Computed values

At the DFT (LDA) level, Nb4Pt3Rh (Pmmm, #47) shows an electronic density of states near the Fermi level (within about 0.2 eV) of 0.656 states/eV per atom.
At the DFT (r2SCAN) level, Co2Ag2Cu (I4mm) (remark: doubtful: it relaxed to a cell whose proportions differ from the given one's by over 8%) shows an electronic density of states near the Fermi level (within about 0.2 eV) of 0.457 states/eV per atom, a near-EF spin polarization of -43.52 % and a maximum spin magnetic moment on a single atom of 2.004 μ_B.
According to PBEsol+SOC, Y2CuO4 (I4/mmm, #139) has an electronic density of states near the Fermi level (within about 0.2 eV) of 0.098 states/eV per atom.
At the DFT-PBEsol level, rutile RuO2 shows an electronic density of states near the Fermi level (within about 0.2 eV) of 0.590 states/eV per atom.
According to hybrid DFT (HSE06), Ca2Au2AsSb (P3m1) has an electronic density of states near the Fermi level (within about 0.2 eV) of 0.034 states/eV per atom.
At the AM05 level, MoIrCo5Al (Amm2) (-1.5% biaxial strain in the (100) plane) (remark: doubtful: the average over energy may be far from the value at the Fermi level itself, and can even change the other way) shows an electronic density of states near the Fermi level (within about 0.2 eV) of 1.188 states/eV per atom.
At the hybrid DFT (HSE06) level, TaNb2MoC4 (Cm, #8) (+5.4% shear strain between [100] and [010]) shows an electronic density of states near the Fermi level (within about 0.2 eV) of 0.196 states/eV per atom, a strain energy of 27.12 meV atom⁻¹ and a tangential stress of 14.71 GPa.
According to DFT (LDA), simple cubic Bi has an electronic density of states near the Fermi level (within about 0.2 eV) of 0.516 states/eV per atom and an average band velocity magnitude at EF of 17.85 10⁵ m/s.
According to DFT (r2SCAN), Y2Ga2Ge2N (I4/mmm, #139) has an electronic density of states near the Fermi level (within about 0.2 eV) of 0.316 states/eV per atom.
According to hybrid DFT (HSE06), ScBi (Pm-3m) has an electronic density of states near the Fermi level (within about 0.2 eV) of 0.698 states/eV per atom.
According to DFT (LDA), Sr3BiO6 (R-3) (+1% uniaxial strain along [0001], other dimensions held) (remark: doubtful: the average over energy may be far from the value at the Fermi level itself, and can even change the other way) has an electronic density of states near the Fermi level (within about 0.2 eV) of 1.121 states/eV per atom.
According to rMS-RPBEl, La2V2B3 (C2/m) (on the lattice of La2V2C3) has an electronic density of states near the Fermi level (within about 0.2 eV) of 0.625 states/eV per atom.
According to LAK, Mg4IrCu3 (P4/mmm) has an electronic density of states near the Fermi level (within about 0.2 eV) of 0.380 states/eV per atom.
At the DFT-PBEsol level, EuNiSn3 (I4mm, #107) (remark: doubtful: the average over energy may be far from the value at the Fermi level itself, and can even change the other way) shows an electronic density of states near the Fermi level (within about 0.2 eV) of 0.588 states/eV per atom and a near-EF spin polarization of 42.10 %.
According to WC, Ru3PtNiAl5 (P4mm, #99) has an electronic density of states near the Fermi level (within about 0.2 eV) of 0.432 states/eV per atom.
According to hybrid DFT (HSE06), VRe (R-3m, #166) has an electronic density of states near the Fermi level (within about 0.2 eV) of 0.492 states/eV per atom and an average band velocity magnitude at EF of 6.965 10⁵ m/s.
At the DFT-PBEsol level, TiNbAs (P4/nmm, #129) (on the lattice of TiNbSb) shows an electronic density of states near the Fermi level (within about 0.2 eV) of 0.749 states/eV per atom.
At the SCAN level, Fe2Al2Si (P-3m1) shows an electronic density of states near the Fermi level (within about 0.2 eV) of 0.779 states/eV per atom.
According to DFT-PBEsol, Cr3Co (Pm-3n) (-0.8% uniaxial strain along [001]) has an electronic density of states near the Fermi level (within about 0.2 eV) of 1.451 states/eV per atom, a near-EF spin polarization of -8.84 %, a maximum spin magnetic moment on a single atom of 0.659 μ_B, an E_MAE (easy axis > 0) of 0.003 meV atom⁻¹, a MAE density (easy axis if positive) of 0.049 MJ/m³ and a local orbital moment on the most magnetic species of 0.035 μ_B.
According to PBEsol+SOC, YHg2Al2 (I4/mmm, #139) (on the lattice of YAu2Al2) has an electronic density of states near the Fermi level (within about 0.2 eV) of 0.259 states/eV per atom.
According to DFT-PBEsol, MnAuAg (I4mm, #107) has an electronic density of states near the Fermi level (within about 0.2 eV) of 0.320 states/eV per atom, an average band velocity magnitude at EF of 7.555 10⁵ m/s, a near-EF spin polarization of -7.63 %, a C11 of 140.4 GPa, a C12 of 140.9 GPa and a C13 of 113.9 GPa.
According to vdW-DF3-opt1, Zr2MoGe2 (P4/mbm, #127) (+3% biaxial strain in the (100) plane) (remark: doubtful: the k-mesh, or the interpolation on it, may be too coarse) has an electronic density of states near the Fermi level (within about 0.2 eV) of 0.350 states/eV per atom.
At the DFT (LDA) level, Ge3S2Te4 (P3m1) (+1% biaxial strain in the (0001) plane) shows an electronic density of states near the Fermi level (within about 0.2 eV) of 0.671 states/eV per atom.
At the hybrid DFT (HSE06) level, Sn3S (Pmm2, #25) (+2% biaxial strain in the (001) plane) (remark: doubtful: the k-mesh, or the interpolation on it, may be too coarse) shows an electronic density of states near the Fermi level (within about 0.2 eV) of 0.294 states/eV per atom and an average band velocity magnitude at EF of 9.744 10⁵ m/s.